First-principles data

NiCu in Pmmn, (001) surface, ending in Cu over Ni; r²SCAN; surface energy per unit area 1.9 J/m2
chalcopyrite CuGaSe2 in I-42d, Se vacancy; DD-RSH-CAM; ZPL energy for hole capture by the -1 charge state 1.62 eV; relaxation energy for hole capture in charge state -1 0.65 eV; Eem (radiative h⁺ capture, initial charge -1) 0.97 eV; free-to-bound emission linewidth at 300 K (hole capture in charge state -1) 0.44 eV
Co1 S3 Sb1 in Pnma, Te at the Sb position; r2SCAN with HSE06 band edges (remark: further charges may be stable); free-to-bound emission linewidth at 300 K (hole capture in charge state -1) 0.29 eV
lakargiite (calcium zirconate), (001) slab, terminated by 2 O, with O beneath, from the bulk band edges; HSE06; ionization potential 7.0 eV
LaV0.25Fe0.75O3 in Pnma, random substitutional alloy; r2SCAN+U; energy of mixing 3.3 meV atom⁻¹; regular-solution coefficient of the mixing energy 0.087 eV per shared site; net spin moment ms 0.00 μB per atom; ρ 6.57 g/cm3; relative volume deviation from Vegard's law 0.1 %
Ca4GeP4 in P42/nmc, Cr on Ge's site; r2SCAN with HSE06 band edges (remark: further charges may be stable); unpaired electron count at charge +1 1; unpaired electron count at charge 0 2
zirconium(IV) nitride (Zr3N4) in Pnma, Al at the Zr position, site 4c at 0.07 0.25 0.12; r2SCAN with HSE06 band edges; charge-state transition level (-/3+) referenced to the VBM 0.36 eV; charge-state transition level (-/3+) under the CBM 1.62 eV
Th1 Zn4 in I4/mmm, (001) slab, terminated by half a plane of Zn, with Zn beneath; r²SCAN; surface energy per unit area 1.6 J/m2